BeO2Zn [I-42d, No. 122] | r2SCAN+rVV10 | modulus of rigidity (G) 88 GPa | elastic modulus 228 GPa
RhSbSe [P213, No. 198] | r2SCAN+rVV10 | modulus of rigidity (G) 77 GPa | elastic modulus 193 GPa
As2Ni4Pr [P42/mnm, No. 136] | DFT-r2SCAN | modulus of rigidity (G) 66 GPa | elastic modulus 172 GPa
A15 Mo3Sn | DFT-PBEsol | modulus of rigidity (G) 112 GPa | elastic modulus 289 GPa
Cd2MgSe4Zn [I-42m, No. 121] | r2SCAN+rVV10 | modulus of rigidity (G) 18 GPa | elastic modulus 48 GPa
HfSn2 [P6/mmm] | r2SCAN+rVV10 | modulus of rigidity (G) 20 GPa | elastic modulus 56 GPa
LiMn2O9P2 [Pnma, No. 62] | r2SCAN+U | modulus of rigidity (G) 47 GPa | elastic modulus 120 GPa
HfSn4Ti6 [R-3m, No. 166] | DFT-r2SCAN | modulus of rigidity (G) 45 GPa | elastic modulus 119 GPa
ordered In1.5Al0.5O3 [Ia-3, No. 206] | DFT-r2SCAN | modulus of rigidity (G) 79 GPa | elastic modulus 208 GPa
Sc5Se4Si [I4/m, No. 87] | DFT-PBEsol | modulus of rigidity (G) 51 GPa | elastic modulus 128 GPa
InAl7N8 [Cm] | DFT-r2SCAN | modulus of rigidity (G) 117 GPa | elastic modulus 293 GPa
HgAl2S4 [I-4] | r2SCAN+rVV10 | modulus of rigidity (G) 23 GPa | elastic modulus 60 GPa
AlInTe3 [Cc, No. 9] | DFT-r2SCAN | modulus of rigidity (G) 15 GPa | elastic modulus 36 GPa
Ni2ZnAl [Fm-3m] | DFT-r2SCAN | modulus of rigidity (G) 53 GPa | elastic modulus 144 GPa
Ir2O12Pr5 [C2/m, No. 12] | DFT-r2SCAN | modulus of rigidity (G) 61 GPa | elastic modulus 160 GPa
YFe2SiC [Cmcm] | DFT-r2SCAN | modulus of rigidity (G) 83 GPa | elastic modulus 208 GPa
Mg2Sc3Zr [P4/mmm, No. 123] | DFT-r2SCAN | modulus of rigidity (G) 33 GPa | elastic modulus 84 GPa
L12 MnPd3 [Pm-3m] | DFT-r2SCAN | modulus of rigidity (G) 56 GPa | elastic modulus 150 GPa
CaNiSn [P21/c, No. 14] | DFT-r2SCAN | modulus of rigidity (G) 24 GPa | elastic modulus 64 GPa
Ag2BeS4Sn [I-4, No. 82] | r2SCAN+rVV10 | modulus of rigidity (G) 18 GPa | elastic modulus 50 GPa
SrMgAg2 [P63/mmc] | DFT-r2SCAN | modulus of rigidity (G) 17 GPa | elastic modulus 45 GPa
G-phase Co16Ge7Ta6 | DFT-r2SCAN | modulus of rigidity (G) 117 GPa | elastic modulus 299 GPa
AlC2LiN4 [Pbcn, No. 60] | DFT-r2SCAN | modulus of rigidity (G) 48 GPa | elastic modulus 125 GPa
D019 MoRh3 [P63/mmc] | DFT-r2SCAN | modulus of rigidity (G) 143 GPa | elastic modulus 370 GPa